Calculated properties

r2SCAN+rVV10 run on hexagonal C1 Si1 Ti2 [P6_3/mmc] finished: density ρ = 4.41 g/cc, E_compound − E_competing phases = 34 meV atom⁻¹, E_coh = 6.48 eV atom⁻¹, DOS at the Fermi level = 0.38 per eV per atom
r2SCAN+rVV10 run on orthorhombic Ca1 Cu1 Pt1 [Pnma] finished: density ρ = 8.93 g/cc, E_compound − E_competing phases = 107 meV atom⁻¹, E_coh = 4.72 eV atom⁻¹, DOS at the Fermi level = 0.37 per eV per atom
r2SCAN run on rhombohedral As2 Ge1 Te4 [R-3m] finished: density ρ = 6.02 g/cc, E_coh = 2.65 eV atom⁻¹; vs lab value: density = 6.26 g/cm³ (trigonal, X-ray density)
r2SCAN run on alpha-PdBi2 [C2/m], (100) surface finished: WF = 4.07 eV